Simulation summary

- reaction Hf(N(CH3)2)3(NH3)(Cp)* → Hf(N(CH3)2)3(NH2)(Cp)* + H* on Hf/N-terminated HfN(100): rev-vdW-DF2 (remark: this method missed its lab check; a much lower path may exist) activation barrier from the adsorbed reactant 1.58 eV
- hexagonal La$_{2}$O$_{3}$ (No. 164), silicon-germanium pair (Si$_{\mathrm{La}}$–Ge$_{\mathrm{La}}$), charge +1, spin 1/2, about C1 symmetry, nucleus: O with 1 Si at 1.67 Å and 2 La at 2.42 to 2.43 Å, 2.77 Å from the atom with the most spin: HSE06 (remark: this charge is never the stable one) principal ¹⁷O hyperfine value (smallest in size) -31.8 MHz, principal ¹⁷O hyperfine value (middle in size) -32.0 MHz, principal ¹⁷O hyperfine value (largest in size) -50.2 MHz, core-polarization part of the isotropic ¹⁷O hyperfine coupling 4.44 MHz
- gaseous Sb(iPr)Cl2, name: dichloro(isopropyl)antimony: binary-encounter-Bethe (BEB) theory on G0W0 levels//ωB97X-D3(BJ) (remark: this method missed its lab check) peak total electron-impact ionization cross section 20.3 Å²
- monoclinic ZrO2 (P21/c), Cr on Zr's site, charge 0, spin 1, about C1 symmetry, nucleus: O with 1 Cr at 1.80 Å and 2 Zr at 2.15 to 2.20 Å, 1.8 Å from the atom with the most spin: PBEsol on HSE06 geometries isotropic ¹⁷O hyperfine coupling a 3.93 MHz, axial ¹⁷O hyperfine coupling b (A∥ = a + 2b) -5.59 MHz, quadrupole coupling eQVzz/h of ¹⁷O -2.57 MHz, net spin on the atom (in its Voronoi cell) -0.002 electrons
- interfacial Cu in the Rh(111)/Si$_{3}$N$_{4}$(0001) coincidence interface (beta polymorph of Si$_{3}$N$_{4}$), areal solute density 1/1.56 nm⁻², commensurate 25:3 surface cells, θ = 30°, ε(Si$_{3}$N$_{4}$) = 2%, 2%: r2SCAN (remark: this method missed its lab check; an idealized interface, with no sites tried inside the Si3N4; the host has moments that may be an artifact; the fracture surfaces are metastable; includes a transfer of charge that parted faces wouldn't have) Rice-Wang change in the work of separation per solute atom (negative if embrittling) (solute on the Si3N4 fracture surface) 0.71 eV, change in the work of separation per area (solute on the Si3N4 fracture surface) 0.07 J/m²
- GaSb(110) clean surface, reaction As2(g) → As2* (adsorption of a growth species), surface cell area 1.58 nm²: rev-vdW-DF2//r2SCAN+rVV10 (remark: not checked against measurements; includes a rearrangement of the surface) adsorption energy (negative if bound) -1.41 eV
- MgO (Fm-3m), Cr on Mg's site, charge +2, spin 1, about C2h symmetry, nucleus: O with 1 Cr at 1.92 Å and 5 Mg at 2.14 to 2.35 Å, 1.92 Å from the atom with the most spin, mean of 4 alike: HSE06 net p spin on the atom (in its PAW sphere) -0.017 electrons
- amorphous oxide of Ga and Zn in the atomic ratio 1:2, Zn atom (bonded to 5 O; to 4 O without the defect; 3.94 Å from the defect) at an O vacancy (charge +2; the missing O was bonded to 1 Ga and 2 Zn; nearest metals Zn at 2.4 Å, Ga at 2.4 Å, Zn at 3.0 Å, Zn at 3.2 Å and Zn at 3.5 Å): LAK on r2SCAN geometries (remark: such values missed their lab check; a learned potential made the glass) quadrupole coupling C_Q of ⁶⁷Zn 25.8 MHz
- single Co adatom on bare rutile TiO2(110), unreacted on the surface: r2SCAN+rVV10 (remark: this method missed its lab check; an atom lies within the surface; depends on the slab's thickness) binding energy against the free atom (positive if bound) 3.37 eV
- reduced-density amorphous InGaZnO$_{4}$ (ρ = 5.53 g cm⁻³), metal with a share of the trapped electrons at an O vacancy holding one H (charge -1; with two electrons trapped on metals): LAK ΔSCF on r2SCAN geometries (remark: not checked against measurements; a learned potential made the glass; without the cell's charged background, about 0.2 eV higher per unit of positive charge; some sites may ionize in a larger cell; some sites aren't minima in HSE06; some sites include a lasting rearrangement of the glass; most sites are probably less stable than at charge +1) core-level Zn 2p binding-energy shift (relative to its element's mean in the defect-free film, mean over 12 sites where that is Zn) -0.01 eV, core-level Zn 2p binding-energy shift (relative to its element's mean in the defect-free film, lowest of 12 sites where that is Zn) -0.72 eV, core-level Zn 2p binding-energy shift (relative to its element's mean in the defect-free film, highest of 12 sites where that is Zn) 0.60 eV
- OH-terminated amorphous SiO$_{2}$ (4.1 OH nm⁻²), band of the Si-C stretch of CH2 bonded to C and Si (mixed with the skeletal bend at Si bonded to C, two Cl and O; one mode per cell) at the reacting site before the step O-H* + O-Si(nPr)Cl2* → (O)2Si(nPr)Cl* + HCl (earlier: Si(nPr)Cl3 binds at O-H and loses Cl as HCl), 1.5 nm² supercell: rev-vdW-DF2 (remark: one small patch, and a learned potential made the glass) mean length of the stretching bonds 1.854 Å
- wurtzite ZnO (P63mc), Al on Zn's site next to Li on Zn's site, charge 0, Cs symmetry: PBEsol at r2SCAN's lattice mean distance from Al to 4 O neighbours (for the defect's Al) 1.801 Å, mean distance from Li to 3 O neighbours (for the defect's Li) 1.955 Å